With r2SCAN, we obtain for monoclinic nickel aluminum antimonide Ni₈Al₂Sb [C2/m] a Ni 3d electron count per atom (filled states) of 8.9, an occupied Ni 3d band centre relative to E_F of -1.92 eV, an Al 3p electron count per atom (filled states) of 2.5, an occupied Al 3p band centre relative to E_F of -4.25 eV, a Sb 5s electron count per atom (filled states) of 1.6 and an occupied Sb 5s band centre relative to E_F of -11.05 eV. With r2SCAN, we obtain for tetragonal La₂Ir₄GaSn₃ intermetallic [P4̄m2] a Sn 5p electron count per atom (filled states) of 2.6 and an occupied Sn 5p band centre relative to E_F of -3.50 eV. Calculations on monoclinic tantalum sulfide Ta₇S₁₂ [C2/m] with r²SCAN+rVV10 yield a Ta 5d electron count per atom (filled states) of 3.9, a S 3p electron count per atom (filled states) of 4.4 and an occupied S 3p band centre relative to E_F of -3.95 eV. Calculations on orthorhombic Sr₃Ag₄Sn₄ intermetallic [Immm] with r2SCAN yield an Ag 4d electron count per atom (filled states) of 9.8, an occupied Ag 4d band centre relative to E_F of -5.00 eV, a Sn 5s electron count per atom (filled states) of 1.6, an occupied Sn 5s band centre relative to E_F of -7.13 eV, a Sn 5p electron count per atom (filled states) of 3.4 and an occupied Sn 5p band centre relative to E_F of -2.18 eV. With r2SCAN, we obtain for tetragonal thallium zinc palladium fluoride Tl₂ZnPdF₆ [P4/mmm] a Pd 4d electron count per atom (filled states) of 8.3, an occupied Pd 4d band centre relative to the VBM of -1.75 eV, a F 2p electron count per atom (filled states) of 5.7 and an occupied F 2p band centre relative to the VBM of -3.86 eV. With r2SCAN, we obtain for BaPd3Sn2 [P6/mmm] a Sn 5p electron count per atom (filled states) of 2.9 and an occupied Sn 5p band centre relative to E_F of -3.33 eV. Calculations on monoclinic LaNiZn intermetallic [C2/m] with r2SCAN yield a La 5d electron count per atom (filled states) of 2.6, an occupied La 5d band centre relative to E_F of -2.15 eV, a La 4f electron count per atom (filled states) of 0.2, an occupied La 4f band centre relative to E_F of -1.47 eV, a Ni 3d electron count per atom (filled states) of 8.9 and an occupied Ni 3d band centre relative to E_F of -1.82 eV. With r2SCAN, we obtain for orthorhombic nickel manganese germanide Ni₂MnGe [Cmcm] a Ni 3d electron count per atom (filled states) of 8.9, an occupied Ni 3d band centre relative to E_F of -2.17 eV, a Mn 3d electron count per atom (filled states) of 5.6, an occupied Mn 3d band centre relative to E_F of -3.01 eV, a Ge 4s electron count per atom (filled states) of 1.5 and an occupied Ge 4s band centre relative to E_F of -9.73 eV. With r²SCAN+rVV10, we obtain for orthorhombic lead technetium oxide Pb₃TcO₆ [Cmc2₁] an O 2p electron count per atom (filled states) of 4.8 and an occupied O 2p band centre relative to the VBM of -4.53 eV. Calculations on monoclinic yttrium platinum germanide Y₃PtGe₃ [C2/m] with r2SCAN yield a Ge 4p electron count per atom (filled states) of 3.0 and an occupied Ge 4p band centre relative to E_F of -2.92 eV. Calculations on monoclinic C₂H₈INS [P2₁/c] with r²SCAN+rVV10 yield a S 3p electron count per atom (filled states) of 4.3, an occupied S 3p band centre relative to the VBM of -2.60 eV, an I 5p electron count per atom (filled states) of 5.7 and an occupied I 5p band centre relative to the VBM of -0.68 eV. With r2SCAN, we obtain for CeEuV2O8 [I-4m2] a Ce 5d electron count per atom (filled states) of 1.2, an occupied Ce 5d band centre relative to E_F of -4.99 eV, a Ce 4f electron count per atom (filled states) of 1.0, an occupied Ce 4f band centre relative to E_F of -1.35 eV, a Eu 5d electron count per atom (filled states) of 1.0 and an occupied Eu 5d band centre relative to E_F of -4.76 eV. Calculations on orthorhombic samarium uranium nitride Sm₂UN₄ [Pbam] with r2SCAN yield a N 2p electron count per atom (filled states) of 3.9 and an occupied N 2p band centre relative to the VBM of -2.11 eV. Calculations on monoclinic Y₃Pt₄Ga₇ intermetallic [C2/m] with r2SCAN yield a Ga 4p electron count per atom (filled states) of 2.2 and an occupied Ga 4p band centre relative to E_F of -3.55 eV. Calculations on tetragonal GdBiCu₂O₂Se₂ [P4mm] with r2SCAN yield a Gd 5d electron count per atom (filled states) of 1.3, an occupied Gd 5d band centre relative to the VBM of -4.34 eV, a Gd 4f electron count per atom (filled states) of 7.1, an occupied Gd 4f band centre relative to the VBM of -4.91 eV, a Bi 6s electron count per atom (filled states) of 1.8 and an occupied Bi 6s band centre relative to the VBM of -10.02 eV. Calculations on SrPtP2 [Cmcm] with r2SCAN yield a Pt 5d electron count per atom (filled states) of 8.9, an occupied Pt 5d band centre relative to E_F of -4.31 eV, a P 3p electron count per atom (filled states) of 3.9 and an occupied P 3p band centre relative to E_F of -4.42 eV.